DFT results

ordered Cs0.5Rb0.5CaBi (P4mm, tetragonal), neutral Cs vacancy defect, 24 atoms/cell by HSE06 hybrid DFT (remark: doubtful) => net spin moment of the cell 1 μB
Sc4AgZnGa2 (R-3m, rhombohedral), Ti dopant on a Sc site (8-fold site), 1 of 16 replaced by HSE06 hybrid DFT (remark: doubtful) => net spin moment of the cell 2.48 μB
Ta2WVS8 (P-6m2, hexagonal), Bi dopant on a S site (site 4 of 4), 1 of 24 replaced by rVV10 (remark: doubtful) => net spin moment of the cell 3.639 μB
scheelite-type YVO4 (I41/a), Sc substituting for V, 1 in 4 by PBEsol+SOC => net spin moment of the cell 2 μB, largest spin moment on one atom 0.467 μB, largest orbital moment on one atom, in size 0.002 μB